DFT results

Formula, Symmetry, Functional, Remark, Total-energy difference E − E(ordered P-62m) [meV atom⁻¹]
hexagonal ordered Ta0.5Nb0.5N, "P-6m2, hexagonal", LDA (VWN), doubtful: it includes the strain energy of another functional's geometry, -0.607